Computed values

LaAu4AgGa2 [R-3m], Pd substituting for Ag, 1 in 4 by DFT (r2SCAN) → density of states within about 0.4 eV of the Fermi energy 0.353 states/eV per atom
SrPd4Bi2 [I4/mcm] by r2SCAN+SOC → density of states within about 0.4 eV of the Fermi energy 0.501 states/eV per atom
V4CrMn [P4/mmm], neutral Cr-on-V antisite (next to 4 Cr, 1 Mn and 9 V), 24-atom cell by DFT (r2SCAN) → density of states within about 0.4 eV of the Fermi energy 0.808 states/eV per atom
Ru-Rh-Al compound Ru2RhAl3 [No. 164] by DFT (r2SCAN) → density of states within about 0.4 eV of the Fermi energy 0.529 states/eV per atom
Pd6Cu2B [Fm-3m], Ni substituting for Pd, 1 in 24 by DFT-PBEsol (remark: doubtful) → density of states within about 0.4 eV of the Fermi energy 0.693 states/eV per atom
Y2FeCo3Si4 (yttrium iron cobalt silicide) [No. 115], neutral Va_Co (site 3 of 3), 40-atom host supercell by r2SCAN+rVV10 → density of states within about 0.4 eV of the Fermi energy 0.515 states/eV per atom
rock-salt InAs, Si_In, Si doping level: 12.5% by DFT-PBEsol (remark: doubtful: the k-mesh, or the interpolation on it, may be too coarse) → density of states within about 0.4 eV of the Fermi energy 0.452 states/eV per atom
IrMoO5 (iridium molybdenum oxide) [No. 38] by mBEEF (remark: doubtful: the average over energy may be far from the value at the Fermi level itself, and can even change the other way) → density of states within about 0.4 eV of the Fermi energy 0.311 states/eV per atom
Ag2CuSiS4 [No. 82], Sb_Cu, substituted fraction x = 1/4 by DFT-PBEsol → density of states within about 0.4 eV of the Fermi energy 0.461 states/eV per atom
Au-Ag compound Au2Ag3 [No. 139], Zn_Ag (next to 4 Ag and 8 Au), substituted fraction x = 1/15 by DFT-PBEsol → density of states within about 0.4 eV of the Fermi energy 0.245 states/eV per atom
PdCu6 [R-3m], Zn substituting for Cu (site 3 of 3), 1 in 24 by rMS-RPBEl → density of states within about 0.4 eV of the Fermi energy 0.304 states/eV per atom
Sn2SSe2Te [Imm2] by DFT-PBEsol → density of states within about 0.4 eV of the Fermi energy 0.218 states/eV per atom, G_VRH 18.08 GPa, modulus of elasticity (Hill average) 46.16 GPa, Poisson's ratio from the Hill-averaged bulk and shear moduli 0.276, isotropic aggregate VP 3.207 km/s, transverse sound velocity vt of the polycrystalline aggregate 1.783 km/s